Computed values

According to MACE-MPA-0+D3(BJ) (machine-learned potential), hexagonal Na$_3$Sr$_3$As$_2$Sb (P$\bar{6}$2m, no. 189) has a modulus of rigidity (Hill average) of 26.70 GPa, an E$_{VRH}$ of 65.39 GPa, a c$_{11}$ of 73.06 GPa, a c$_{12}$ of 19.88 GPa, a c$_{13}$ of 24.29 GPa and a c$_{33}$ of 73.08 GPa. At the MEAM (force field) level, tetragonal MnFe$_2$CoNi$_2$ (P4/mmm, no. 123) shows a modulus of rigidity (Hill average) of 63.29 GPa, an E$_{VRH}$ of 170.2 GPa, a c$_{11}$ of 330.3 GPa, a c$_{12}$ of 77.29 GPa, a c$_{13}$ of 140.6 GPa and a c$_{33}$ of 265.8 GPa. At the PET-MAD-S 1.6 (machine-learned potential) level, tetragonal Ta$_2$NbAl$_2$ (P4/mbm, no. 127) shows a modulus of rigidity (Hill average) of 111.3 GPa, an E$_{VRH}$ of 272.3 GPa, a c$_{11}$ of 296.1 GPa, a c$_{12}$ of 95.47 GPa, a c$_{13}$ of 110.5 GPa and a c$_{33}$ of 251.5 GPa. At the HSE06 level, cubic Ti$_4$Rh$_4$As$_3$P (P$\bar{4}$3m, no. 215) shows a modulus of rigidity (Hill average) of 66.80 GPa, an E$_{VRH}$ of 178.8 GPa, an energy of mixing ΔE$_{mix}$ (reference states: TiRhAs and TiRhP, both in space group F$\bar{4}$3m) of 3.757 meV per atom, a polycrystalline Poisson's ratio ν (Hill average) of 0.338, a polycrystalline longitudinal sound velocity of 6.102 km s⁻¹ and a speed of sound (shear waves, polycrystal) of 3.016 km s⁻¹. According to SevenNet-l3i5+D3(BJ) (machine-learned potential), SbAlO3 (R3m) has a modulus of rigidity (Hill average) of 51.07 GPa, an E$_{VRH}$ of 131.0 GPa, a c$_{11}$ of 238.4 GPa, a c$_{12}$ of 86.82 GPa, a c$_{13}$ of 17.57 GPa and a c$_{33}$ of 201.2 GPa. According to PBEsol, trigonal In$_3$AlGa$_2$As$_3$Sb$_3$ (P31m, no. 157) has a modulus of rigidity (Hill average) of 26.90 GPa, an E$_{VRH}$ of 69.13 GPa, a largest normal-mode wavenumber at the simulation cell's Brillouin-zone center of 331.3 1/cm, an energy of mixing ΔE$_{mix}$ (reference states: InGaAsSb and InAlAsSb, both in space group P3m1) of 0.761 meV per atom, a polycrystalline Poisson's ratio ν (Hill average) of 0.285 and a Vickers hardness (empirical model) of 4.062 GPa. At the PET-OMAD-S (machine-learned potential) level, hexagonal Ta$_3$TiCu$_3$ (P$\bar{6}$m2, no. 187) shows a modulus of rigidity (Hill average) of 76.06 GPa, an E$_{VRH}$ of 198.4 GPa, a largest normal-mode wavenumber at the simulation cell's Brillouin-zone center of 298.7 1/cm, an energy of mixing ΔE$_{mix}$ (reference states: Ta$_4$Cu$_3$ and Ti$_4$Cu$_3$, both in space group P6/mmm) of 3.128 meV per atom, a polycrystalline Poisson's ratio ν (Hill average) of 0.304 and a polycrystalline longitudinal sound velocity of 4.637 km s⁻¹. At the PET-OMAD-S (machine-learned potential) level, SnGePb3Si3 (Cm) shows a modulus of rigidity (Hill average) of 19.02 GPa, an E$_{VRH}$ of 50.20 GPa, a largest normal-mode wavenumber at the simulation cell's Brillouin-zone center of 381.9 1/cm, a polycrystalline Poisson's ratio ν (Hill average) of 0.320, a polycrystalline longitudinal sound velocity of 3.353 km s⁻¹ and a speed of sound (shear waves, polycrystal) of 1.725 km s⁻¹. According to MACE-MPA-0 (machine-learned potential), orthorhombic Mn$_3$Ir$_3$Co$_3$Pb$_2$Si (Imm2, no. 44) (remark: doubtful: it relaxed to a cell whose proportions differ from the given one's by over 8%) has a modulus of rigidity (Hill average) of 52.68 GPa, an E$_{VRH}$ of 143.6 GPa, a largest normal-mode wavenumber at the simulation cell's Brillouin-zone center of 335.1 1/cm, an energy of mixing ΔE$_{mix}$ (reference states: MnIrCoPb and MnIrCoSi, both in space group F$\bar{4}$3m) of -16.51 meV per atom, a polycrystalline Poisson's ratio ν (Hill average) of 0.363 and a polycrystalline longitudinal sound velocity of 4.378 km s⁻¹. According to SevenNet-l3i5 (machine-learned potential), PtSbAs (P21/c) has a modulus of rigidity (Hill average) of 27.50 GPa, an E$_{VRH}$ of 76.02 GPa, a polycrystalline Poisson's ratio ν (Hill average) of 0.382, a polycrystalline longitudinal sound velocity of 3.805 km s⁻¹, a speed of sound (shear waves, polycrystal) of 1.661 km s⁻¹ and a Debye characteristic temperature from elastic data of 200.1 K. At the EAM (force field) level, monoclinic TiPt$_4$Au$_4$ (Cm, no. 8) shows a modulus of rigidity (Hill average) of 29.77 GPa, an E$_{VRH}$ of 84.86 GPa, a largest normal-mode wavenumber at the simulation cell's Brillouin-zone center of 218.3 1/cm, an energy of mixing ΔE$_{mix}$ (reference states: TiPt$_8$ and TiAu$_8$, both in space group I4/mmm) of 171.0 meV per atom, a polycrystalline Poisson's ratio ν (Hill average) of 0.425 and a polycrystalline longitudinal sound velocity of 3.522 km s⁻¹. According to HSE06, cubic KNbO$_3$ has a modulus of rigidity (Hill average) of 130.3 GPa, an E$_{VRH}$ of 321.9 GPa, a c$_{11}$ of 436.6 GPa, a c$_{12}$ of 85.80 GPa, a c$_{44}$ of 106.6 GPa and a polycrystalline Poisson's ratio ν (Hill average) of 0.235. Measurements on it find a C11 of 255 GPa (cubic perovskite), a C12 of 80 GPa (cubic perovskite) and a C44 of 90 GPa (cubic, high-temperature cubic phase). At the MACE-MPA-0 (machine-learned potential) level, Mn2Ga3 (P4/m) shows a modulus of rigidity (Hill average) of 41.37 GPa, an E$_{VRH}$ of 107.7 GPa, a c$_{11}$ of 133.8 GPa, a c$_{12}$ of 57.18 GPa, a c$_{13}$ of 73.89 GPa and a c$_{33}$ of 136.8 GPa. At the PET-OMat-S (machine-learned potential) level, Zr6Ga2P (P-62m) shows a modulus of rigidity (Hill average) of 58.57 GPa, an E$_{VRH}$ of 149.9 GPa, a c$_{11}$ of 191.7 GPa, a c$_{12}$ of 70.12 GPa, a c$_{13}$ of 84.50 GPa and a c$_{33}$ of 160.9 GPa. At the PBEsol level, monoclinic InAlGaBP$_4$ (Pm, no. 6) shows a modulus of rigidity (Hill average) of 48.99 GPa, an E$_{VRH}$ of 123.5 GPa, an energy of mixing ΔE$_{mix}$ (reference states: InAl$_2$BP$_4$ and InGa$_2$BP$_4$, both in space group Amm2) of 0.316 meV per atom, a polycrystalline Poisson's ratio ν (Hill average) of 0.260, a Vickers hardness (empirical model) of 7.397 GPa and a polycrystalline longitudinal sound velocity of 6.342 km s⁻¹. At the PET-OMat-S (machine-learned potential) level, orthorhombic SrPdNiGa$_5$ (Imm2, no. 44) shows a modulus of rigidity (Hill average) of 30.93 GPa, an E$_{VRH}$ of 80.77 GPa, a polycrystalline Poisson's ratio ν (Hill average) of 0.306, a polycrystalline longitudinal sound velocity of 4.058 km s⁻¹, a speed of sound (shear waves, polycrystal) of 2.147 km s⁻¹ and a Debye characteristic temperature from elastic data of 269.7 K. According to PET-OMat-S (machine-learned potential), pyroxene SrCoGe$_2$O$_6$ has a modulus of rigidity (Hill average) of 44.93 GPa, an E$_{VRH}$ of 116.2 GPa, a polycrystalline Poisson's ratio ν (Hill average) of 0.293, a polycrystalline longitudinal sound velocity of 5.575 km s⁻¹, a speed of sound (shear waves, polycrystal) of 3.018 km s⁻¹ and a Debye characteristic temperature from elastic data of 425.9 K. According to SevenNet-l3i5 (machine-learned potential), rhombohedral Mo$_3$AsP$_2$ (R32, no. 155) has a modulus of rigidity (Hill average) of 68.69 GPa, an E$_{VRH}$ of 183.7 GPa, a largest normal-mode wavenumber at the simulation cell's Brillouin-zone center of 341.1 1/cm, an energy of mixing ΔE$_{mix}$ (reference states: MoP and MoAs, both in space group P$\bar{6}$m2) of 23.17 meV per atom, a polycrystalline Poisson's ratio ν (Hill average) of 0.337 and a polycrystalline longitudinal sound velocity of 6.021 km s⁻¹. At the HSE06 level, KGeH3 (P21/m) shows a modulus of rigidity (Hill average) of 6.80 GPa, an E$_{VRH}$ of 16.96 GPa, a polycrystalline Poisson's ratio ν (Hill average) of 0.248, a polycrystalline longitudinal sound velocity of 3.037 km s⁻¹, a speed of sound (shear waves, polycrystal) of 1.759 km s⁻¹ and a Debye characteristic temperature from elastic data of 224.5 K. At the PBEsol level, tetragonal BaZrN$_2$ (I$\bar{4}$2d, no. 122) shows a modulus of rigidity (Hill average) of 27.76 GPa, an E$_{VRH}$ of 75.21 GPa, a c$_{11}$ of 183.1 GPa and a c$_{12}$ of 68.09 GPa. According to MACE-MPA-0 (machine-learned potential), tetragonal CaAg$_2$GaS$_4$ (I$\bar{4}$2m, no. 121) has a modulus of rigidity (Hill average) of 19.18 GPa, an E$_{VRH}$ of 51.35 GPa, a c$_{11}$ of 98.38 GPa, a c$_{12}$ of 54.98 GPa, a c$_{13}$ of 27.77 GPa and a c$_{33}$ of 73.01 GPa. At the MACE-MPA-0 (machine-learned potential) level, tetragonal SrAgZnSi$_2$ (I$\bar{4}$m2, no. 119) shows a modulus of rigidity (Hill average) of 37.07 GPa, an E$_{VRH}$ of 92.80 GPa, a c$_{11}$ of 114.9 GPa, a c$_{12}$ of 19.89 GPa, a c$_{13}$ of 45.72 GPa and a c$_{33}$ of 110.7 GPa. At the r2SCAN level, tetragonal Mg$_2$GePbP$_4$ (I$\bar{4}$, no. 82) shows a modulus of rigidity (Hill average) of 29.81 GPa, an E$_{VRH}$ of 77.18 GPa, a c$_{11}$ of 90.64 GPa, a c$_{12}$ of 48.15 GPa, a c$_{13}$ of 50.66 GPa and a c$_{33}$ of 83.16 GPa. At the PBEsol level, monoclinic NbV$_3$O$_{10}$ (Pm, no. 6) (remark: doubtful: it relaxed to a cell whose proportions differ from the given one's by over 8%) shows a modulus of rigidity (Hill average) of 42.96 GPa, an E$_{VRH}$ of 112.7 GPa and a polycrystalline Poisson's ratio ν (Hill average) of 0.312.